Compound; Space group; Theory; Result
cadmium indium aluminum selenide CdInAlSe4; I-4; PBEsol; "elastic constant C13 27.97 GPa; elastic constant C33 44.36 GPa; elastic constant C44 25.80 GPa; polycrystalline Poisson's ratio ν (Hill average) 0.281; longitudinal wave velocity of the polycrystalline aggregate 3.295 km s⁻¹; transverse wave speed c_T in a polycrystalline solid 1.818 km s⁻¹"
magnesium aluminum oxide Mg3Al2O6; R3m; PBEsol; "elastic constant C13 94.84 GPa; elastic constant C33 278.5 GPa; elastic constant C44 51.38 GPa; polycrystalline Poisson's ratio ν (Hill average) 0.346; longitudinal wave velocity of the polycrystalline aggregate 8.496 km s⁻¹; transverse wave speed c_T in a polycrystalline solid 4.118 km s⁻¹"
Al4CO4; I-4; HISS; "elastic constant C13 116.6 GPa; elastic constant C33 194.2 GPa; elastic constant C44 115.4 GPa; polycrystalline Poisson's ratio ν (Hill average) 0.280; longitudinal wave velocity of the polycrystalline aggregate 8.995 km s⁻¹; transverse wave speed c_T in a polycrystalline solid 4.973 km s⁻¹"
Zn-La-Ag compound ZnLaAg2; R-3m; PBEsol; "elastic constant C13 49.85 GPa; elastic constant C33 82.24 GPa; elastic constant C44 25.19 GPa; polycrystalline Poisson's ratio ν (Hill average) 0.339; longitudinal wave velocity of the polycrystalline aggregate 3.611 km s⁻¹; transverse wave speed c_T in a polycrystalline solid 1.782 km s⁻¹"
ScAlWO6; P312; PBEsol; "elastic constant C13 115.0 GPa; elastic constant C33 231.9 GPa; elastic constant C44 88.74 GPa; polycrystalline Poisson's ratio ν (Hill average) 0.287; longitudinal wave velocity of the polycrystalline aggregate 7.088 km s⁻¹; transverse wave speed c_T in a polycrystalline solid 3.876 km s⁻¹"
Ca3BAsO3; P63/mmc; PBEsol; "elastic constant C13 30.48 GPa; elastic constant C33 101.7 GPa; elastic constant C44 35.62 GPa; polycrystalline Poisson's ratio ν (Hill average) 0.225; longitudinal wave velocity of the polycrystalline aggregate 6.392 km s⁻¹; transverse wave speed c_T in a polycrystalline solid 3.808 km s⁻¹"
Pb2MgSnTe4; R-3m; PBEsol; "elastic constant C13 35.93 GPa; elastic constant C33 68.54 GPa; elastic constant C44 36.30 GPa; polycrystalline Poisson's ratio ν (Hill average) 0.273; longitudinal wave velocity of the polycrystalline aggregate 3.341 km s⁻¹; transverse wave speed c_T in a polycrystalline solid 1.868 km s⁻¹"
barium indium tin hydride BaInSnH; P3m1; PBEsol; "elastic constant C13 21.24 GPa; elastic constant C33 41.80 GPa; elastic constant C44 31.78 GPa; polycrystalline Poisson's ratio ν (Hill average) 0.205; longitudinal wave velocity of the polycrystalline aggregate 3.550 km s⁻¹; transverse wave speed c_T in a polycrystalline solid 2.163 km s⁻¹"
ScLaAsTe; R3m; PBEsol; "elastic constant C13 52.40 GPa; elastic constant C33 132.5 GPa; elastic constant C44 58.70 GPa; direction-averaged Drude plasma frequency 2.766 eV; in-plane Drude plasma frequency 3.175 eV; Drude plasma energy ħω_p along the c axis 1.669 eV"
Cd3ZnTe4; R3m; PBEsol; "elastic constant C13 28.90 GPa; elastic constant C33 74.53 GPa; elastic constant C44 13.67 GPa; polycrystalline Poisson's ratio ν (Hill average) 0.337; longitudinal wave velocity of the polycrystalline aggregate 3.308 km s⁻¹; transverse wave speed c_T in a polycrystalline solid 1.639 km s⁻¹"
Sn2Cs2PSb; P3m1; PBEsol; "elastic constant C13 15.53 GPa; elastic constant C33 43.09 GPa; elastic constant C44 17.12 GPa; polycrystalline Poisson's ratio ν (Hill average) 0.258; longitudinal wave velocity of the polycrystalline aggregate 2.999 km s⁻¹; transverse wave speed c_T in a polycrystalline solid 1.712 km s⁻¹"
lithium zinc indium selenide LiZn2InSe4; I-42m; PBEsol; "elastic constant C13 39.75 GPa; elastic constant C33 68.87 GPa; elastic constant C44 26.31 GPa; polycrystalline Poisson's ratio ν (Hill average) 0.318; longitudinal wave velocity of the polycrystalline aggregate 3.874 km s⁻¹; transverse wave speed c_T in a polycrystalline solid 2.001 km s⁻¹"